HSE06 on r²SCAN geometries gives a Ga atom (neighbours O at 1.87, 1.89 and 1.93 Å; nearest metal Ga at 2.98 Å; 3.31 Å from the defect) with the most spin in its sphere at an O vacancy holding one H (charge 0; as H on metal; the missing O was bonded to 2 Ga and 1 Zn; nearest metals Ga at 1.8 Å, Ga at 1.9 Å, Zn at 3.3 Å, Ga at 3.3 Å and Ga at 3.3 Å) in amorphous Ga-Zn mixed oxide with a molar Ga-to-Zn ratio of 2:1 (remark: not checked against measurements; a learned potential made the glass; the structure isn't a minimum in HSE06; it may ionize in a larger cell; this method's Ga and In couplings were 30 to 70% too small in two measured radicals; the isotropic part lacks core polarization; this form is never the stable one in HSE06) an isotropic ⁶⁹Ga hyperfine coupling of 3348 MHz, a principal ⁶⁹Ga hyperfine value (smallest in size) of 3280 MHz, a principal ⁶⁹Ga hyperfine value (middle in size) of 3282 MHz and a principal ⁶⁹Ga hyperfine value (largest in size) of 3482 MHz.
PBEsol predicts that the band of the umbrella of CH3 bonded to N (mixed with the antisymmetric deformation of CH3 bonded to N; 7 modes per cell) at the reacting site after the step Ti(NMe2)4 → Ti(NMe2)3* + NMe2* on Ru(0001) (clean) (1.0 nm² cell) (remark: not checked against measurements; the product may have lower forms) has an infrared intensity (per cell, field normal to the surface) of 2.1 km/mol.
r²SCAN with half a core hole gives an O atom (neighbours Ga at 1.83 Å (which has 4 O), Ga at 1.87 Å (4 O), Ga at 2.18 Å (6 O); 2.01 Å from the defect) at an O vacancy (charge +2; the missing O was bonded to 2 Ga and 1 Zn; nearest metals Zn at 1.6 Å, Ga at 2.2 Å, Ga at 2.6 Å, Zn at 3.2 Å and Ga at 3.3 Å) in amorphous Ga-Zn oxide (Ga:Zn = 1:1) (1 eV broadening, energy scale calibrated to ZnO's measured peak) (remark: such values missed their lab check; a learned potential made the glass; includes a lasting rearrangement of the glass) an onset of the O K-edge absorption (where the cross-section reaches 0.25 Mb) of 532.27 eV, a centroid of the O K-edge absorption (over 528 to 548 eV) of 538.89 eV, a peak energy of the O K-edge absorption (1st of 2 peaks) of 535.8 eV and a peak energy of the O K-edge absorption (2nd of 2 peaks) of 538.9 eV.
ωB97M-V/SMD//B3LYP-D4 gives the third saddle point in the aqueous-phase reaction of HF2⁻ with the Si-Si bond of SiF3-SiH2OH (Si cluster model) (3 further explicit waters, etchant at 1 mol/L, associative path; at this point: Si-Si breaks) a Si-Si Wiberg bond order (bond to the leaving group) of 0.06, an intrinsic atomic orbital charge on the central Si of 2.08 e and an intrinsic atomic orbital charge on the leaving Si of 0.10 e.
PBEsol on r²SCAN geometries predicts that K migration by the vacancy mechanism in V2N [P-31m] (on V's site, paired with a vacancy of V) (remark: not checked against measurements; activation energies built on it missed their lab check) has a migration barrier (within the (001) plane) of 4.66 eV, a upper bound on the migration barrier (in all three dimensions) of 4.75 eV and a top of the highest hop in which the guest moves (above the lowest guest-vacancy pair) of 4.55 eV.
LDA on r²SCAN+rVV10 geometries predicts that a short-circuited Ru(0001)/wurtzite AlN(0001)/Ru(0001) capacitor (16 cation planes thick, hcp Ru strained to fit the film, abrupt single-domain model) (remark: the same calculation in HSE06 missed its lab check; sensitive to the k-mesh) has an electron barrier (interface that the polarization points away from) of 2.64 eV, an electron barrier (interface that the polarization points toward) of 2.78 eV, a hole barrier (interface that the polarization points away from) of 1.69 eV and a hole barrier (interface that the polarization points toward) of 1.55 eV.
LAK on r²SCAN geometries gives a Ga atom (bonded to 5 O; to 4 O without the defect; 2.74 Å from the defect) at an O vacancy (charge +2; the missing O was bonded to 1 In, 1 Ga and 1 Zn; nearest metals Zn at 2.2 Å, In at 2.4 Å, Ga at 2.7 Å, Ga at 3.2 Å and Ga at 3.8 Å) in In-Ga-Zn oxide (amorphous, 1:4:1 metal atomic ratio) (remark: such values missed their lab check; a learned potential made the glass) a quadrupole coupling C_Q of ⁷¹Ga of 23.3 MHz.
RPBE//r²SCAN+rVV10 predicts that the etch reaction CuCl(s) + CF3COOH(g) → Cu(CF3COO)(g) + HCl(g) of bulk solid CuCl [F-43m] (remark: only r2SCAN+rVV10 has a lab check's verdict) has an overall reaction energy per atom removed of 2.05 eV.
r²SCAN+rVV10 predicts that a 6-atom Pt cluster on bare TiC(100) (lowest heaped or upright form) has a shortest Pt-Pt distance within the cluster of 2.63 Å, a shortest distance to a surface C atom of 1.94 Å, a net Bader charge on the cluster of -1.69 e, a net Hirshfeld spin moment on the cluster of 0.0 μB and an adhesion energy against the free cluster frozen in this shape (positive if bound) of 16.17 eV.
HSE06 gives the Si-O pair (Si_{C}–O_{i}) in 4H-SiC (4H polytype, charge -1, spin 1/2, on the hexagonal site of C, about Cs symmetry, nucleus: Si with 1 O at 1.82 Å, 3 C at 1.89 to 1.90 Å and 1 Si at 2.24 Å, 2.24 Å from the atom with the most spin) (remark: this charge is never the stable one; the isotropic part lacks core polarization) a principal ²⁹Si hyperfine value (smallest in size) of -44.9 MHz, a principal ²⁹Si hyperfine value (middle in size) of -47.9 MHz and a principal ²⁹Si hyperfine value (largest in size) of -114 MHz.
HSE06 gives Li on Al's site in wurtzite AlN [P63mc] (charge 0, spin 1, about Cs symmetry, nucleus: Al with 4 N at 1.87 to 1.89 Å, 1.89 Å from the atom with the most spin, mean of 2 alike) (remark: the isotropic part lacks core polarization) an isotropic ²⁷Al hyperfine coupling a of -13.9 MHz and an axial ²⁷Al hyperfine coupling b (A∥ = a + 2b) of 0.61 MHz.
G0W0@ωB97X-D3(BJ)//ωB97X-D3(BJ) predicts that gaseous NbBr4 (name: niobium tetrabromide) (remark: not checked against measurements) has a binding energy of occupied level 7 (counted from the highest, with levels of like energy grouped) of 12.8 eV, a binding energy of occupied level 8 (counted from the highest, with levels of like energy grouped) of 13.0 eV and a binding energy of occupied level 9 (counted from the highest, with levels of like energy grouped) of 24.2 eV.
HSE06 ΔSCF gives a Ge atom (bonded to 4 O at 1.75 to 1.78 Å; 4.8 Å into the amorphous GeO2 from the interface) in a stack of (001)Ge/GeO2 structure (remark: atoms' shifts narrowly missed their lab check; one small model of the interface; a final state kept from drawing electrons into an empty level; includes this model's interface dipole) a core-level Ge 2p binding-energy shift (relative to the mean line inside the Ge) of 2.57 eV.
HSE06 predicts that the Ca-H pair (Ca_{Ga}–H_{i}) in GaN (charge +1, spin 1/2, about C1 symmetry, nucleus: Ga with 4 N at 1.92 to 1.96 Å, 1.96 Å from the atom with the most spin) has a quadrupole coupling eQVzz/h of ⁶⁹Ga of 21.1 MHz, a field-gradient asymmetry η of 0.45, a net spin on the atom (in its Voronoi cell) of -0.008 electrons, a net s spin on the atom (in its PAW sphere) of -0.006 electrons, a net p spin on the atom (in its PAW sphere) of -0.011 electrons and a net d spin on the atom (in its PAW sphere) of 0.009 electrons.
r2SCAN predicts that a Zn atom (bonded to 4 O; to 5 O without the defect; 2.43 Å from the defect) at an O vacancy holding two H (charge 0; as two H on metals; the missing O was bonded to 2 In and 2 Zn; nearest metals In at 2.1 Å, Zn at 2.2 Å, Zn at 2.4 Å, In at 2.8 Å and Zn at 3.0 Å) in amorphous In-Zn mixed oxide with a molar In-to-Zn ratio of 1:2 (remark: such values missed their lab check; a learned potential made the glass; includes a lasting rearrangement of the glass) has a quadrupole coupling C_Q of ⁶⁷Zn of 32.9 MHz and a field-gradient asymmetry η of 0.38.
rev-vdW-DF2 gives HN(CH3)2* on Al-terminated D0₂₃ (tI16) ZrAl3(110) a zero-point energy change on adsorption of 0.07 eV, a net Bader charge on the adsorbate of -0.10 e, a work function change on adsorption (one adsorbate per 1.47 nm²) of -0.75 eV and a highest harmonic wavenumber of the adsorbate of 3288 cm-1.
rev-vdW-DF2 predicts that CH3C(CH2)CH3 adsorbed on the Al/Ru termination of RuAl(110) (remark: this method missed its lab check) has an adsorption energy (negative if bound) of -1.28 eV and a formation energy (against CH4(g) and H2(g)) of 2.01 eV.
r²SCAN on r²SCAN+rVV10 geometries predicts that a surface Ga atom (bonded to 3 As, and to C of the adsorbate; 0.7 Å below the adsorbate-free surface's top heavy atom) beside intact adsorbed CO on bare In0.5Ga0.5As(110) surface (coverage 0.69 per nm²) (remark: the alloy is an ordered stand-in) has a Bader charge of Ga (ground state) of 0.75 e and a Bader charge of Ga (with the core hole, counting its charge) of 0.69 e.
r2SCAN predicts that an O atom (bonded to 1 In, 1 Ga and 2 Zn; 3.12 Å from the defect) at interstitial H (charge -1; as a hydroxyl; nearest metals Zn at 2.4 Å, Ga at 2.4 Å, In at 2.6 Å, In at 2.8 Å and Zn at 3.0 Å) in In-Ga-Zn oxide (amorphous, 2:1:3 metal atomic ratio) (remark: not checked against measurements; a learned potential made the glass; metals trap two of the electrons, and in HSE06 such forms are almost never as stable as charge +1; without the cell's charged background, about 0.2 eV higher per unit of positive charge; with the core hole its sign may differ) has an initial-state O 1s binding-energy shift (relative to its element's mean in the defect-free film) of -0.13 eV and an initial-state O 1s binding-energy shift (relative to the same atom without the defect) of -0.03 eV.
r2SCAN predicts that an ordered alloy with O on 1 of 16 Ge sites in Ge [Fd-3m, no. 227] (neutral Ge15O cell of symmetry Imm2, in shear on (111) along [11-2], other stresses relaxed) (remark: the cell distorts with no load, and only one orientation of that was followed) has a strain normal to the plane (at 1.4% shear strain) of 0.0 %, a strain normal to the plane (at 3.5% shear strain) of 0.0 %, a strain normal to the plane (at 7% shear strain) of 0.1 %, a strain normal to the plane (at 10.5% shear strain) of 0.2 %, a strain normal to the plane (at 14% shear strain) of 0.3 % and a strain normal to the plane (at 17.5% shear strain) of 0.4 %.
ωB97M-V/SMD//B3LYP-D4 predicts that the third transition state in the aqueous cleavage of the Si-N bond of Si(NH2)(OH)2-N(SiH3)2 (a cluster model of silicon nitride) by HF with H3PO4 (3 further explicit waters, etchant at 1 mol/L, its parts already together, associative path; at this point: Si-N breaks) has a Si-N Wiberg bond order (bond to the leaving group) of 0.20, an intrinsic atomic orbital charge on the central Si of 1.94 e and an intrinsic atomic orbital charge on the leaving N of -1.15 e.
r²SCAN+rVV10 gives a shorted capacitor of wurtzite ZnO (0001) between N-ended VN(111) electrodes (8 cation planes thick, rock-salt VN strained to fit the film, abrupt single-domain model, planes counted from the interface that the polarization points away from) (remark: not checked against measurements; an electrode reconstructed) a mean cation Bader charge in cation plane 7 of 1.27 e and a mean cation Bader charge in cation plane 8 of 1.28 e.
binary-encounter-Bethe (BEB) theory on G0W0 levels//ωB97X-D3(BJ) gives gaseous VEtCl3 (name: trichloro(ethyl)vanadium) (remark: not checked against measurements) a total electron-impact ionization cross section at 70 eV of 19.6 Å², a total electron-impact ionization cross section at 100 eV of 19.0 Å², a total electron-impact ionization cross section at 200 eV of 15.0 Å², a total electron-impact ionization cross section at 500 eV of 8.78 Å² and a total electron-impact ionization cross section at 1000 eV of 5.31 Å².
harmonic transition-state theory on RPBE//rev-vdW-DF2 gives the reaction Ni(CH2CHCH2)2* → Ni(CH2CHCH2)(CH2CHCH)* + H* on Si-terminated NiSi2(111) precovered with 2.6 N(CH3)2 per nm² (1.15 nm² cell) (remark: may be too fast, as any rise to the separated fragments isn't counted) a log10 of the reaction probability per collision from the gas (300 °C, if the layer doesn't block it) of -18.1.